| formula | symmetry | case | method | lattice thermal conductivity (a) [W/(m K)] | lattice thermal conductivity (b) [W/(m K)] | lattice thermal conductivity (c) [W/(m K)] |
|---|---|---|---|---|---|---|
| Hg1223 | P4/mmm, No. 123 | at 600 K | DFT-r2SCAN | 2.4 | 2.4 | 1.1 |